Ti4Co3 (space group R-3) by r2SCAN meta-GGA -> volume 13.9 Å³ per atom
Na5Sr3 (space group P4/mmm, No. 123) by r2SCAN meta-GGA -> volume 44.9 Å³ per atom